Computed values

## a free-standing (001) film of 6 cation layers cut from monoclinic (P21/c) Hf0.5Zr0.5O2, Hf and Zr in alternate planes, with 3 H2O taken up on each face per 27 Å² cell
one-shot HSE06 on r2SCAN+rVV10 orbitals and geometries results
remark: this method missed its lab check; some molecules are loosely bound and turn easily; sensitive to the arrangement of H; the k-mesh can miss a band edge
bulk-referenced ionization potential on the side with the higher vacuum level: 6.70 eV
E_vac − E_VBM(bulk) on the side with the lower vacuum level: 6.46 eV

## a free-standing (100) film of 8 cation layers cut from tetragonal (P42/nmc) HfO2, indexed on a 3.6 × 3.6 × 5.2 Å cell, with 1 HCl taken up on each face per 37 Å² cell
one-shot HSE06 on r2SCAN+rVV10 orbitals and geometries results
remark: not checked against measurements; sensitive to the arrangement of H; the k-mesh can miss a band edge
ionization energy averaged over both surfaces: 8.73 eV
electron affinity referenced to the mean vacuum level of the two surfaces: 2.72 eV
calculated band-gap energy (counting any surface states): 6.02 eV

## free-standing (-111) slab of monoclinic (P21/c) ZrO2 with 8 cation layers, uncovered surfaces
r2SCAN+rVV10 results
remark: the same calculation in HSE06 missed its lab check; the k-mesh can miss a band edge
IP (bulk VBM, average of both sides): 7.17 eV